Calculated properties

SevenNet-l3i5 (machine-learned potential) predicts that InPb2ReO6 (Fm-3m) has an energy of formation of -1.25 eV/atom.